α-cristobalite SiO₂(101) surface with 4.9 single silanol groups per nm², band of the O-H stretch of weakly hydrogen-bonded OH bonded to Hf (one mode per cell) at the reacting site before the step O-Hf(C5H5)(OH)2* + H2O → O-Hf(OH)3* + CpH (earlier: HfCp(NMe2)3 binds at O-H and loses NMe2 as HNMe2, then H2O replaces the grafted group's NMe2 with OH, releasing HNMe2 (twice)), simulation cell of 1.6 nm²
functional: PBEsol
remark: such values missed their lab check in r2SCAN+rVV10
harmonic wavenumber: 3515 cm-1